DFT results

Task: estimate the hybrid DFT (HSE06) result for Cd2ZnSeSTe (space group Cm) (remark: doubtful: it includes the strain energy of another functional's geometry).
Answer: E_mix (ref. Cd2ZnS2Te and Cd2ZnSe2Te, both P3m1) 0.875 meV per atom